Calculations on tetragonal In₂La₂Ge₂O (I4/mmm, tetragonal) with PBEsol yield a crystallographic density D_x of 6.884 g/cc, a mean nearest-neighbor separation of 2.574 Å, a lattice parameter along the a axis of 4.581 Å, a lattice parameter c of 15.37 Å and an average of the 2 shortest interatomic distances from the In site of 2.291 Å. With r²SCAN, we obtain for cubic In₂Co (Fm-3m, cubic) a Voigt-Reuss-Hill Poisson ratio ν_VRH of 0.316, a speed of sound (longitudinal, polycrystalline) of 4.277 km/s, a v_t (polycrystal) of 2.218 km/s and a Debye temperature from elastic constants of 275.4 K. With r²SCAN, we obtain for UGe3 (Pm-3m) a c44 of 73.22 GPa, a Voigt-Reuss-Hill Poisson ratio ν_VRH of 0.285, a speed of sound (longitudinal, polycrystalline) of 4.340 km/s, a v_t (polycrystal) of 2.379 km/s and a Debye temperature from elastic constants of 300.1 K. With BEEF-vdW, we obtain for orthorhombic ZnCa (Cmcm, orthorhombic) (under +2.4% shear between [100] and [010]) a density of states N(E) averaged over approximately E_F ± 0.2 eV of 0.834 states/eV per atom, an elastic strain energy of 0.718 meV/atom and a stress in shear of 0.353 GPa.